Calculated properties

Pd5B in P21/c by r2SCAN -> shear modulus 44 GPa, elastic modulus (E) 121 GPa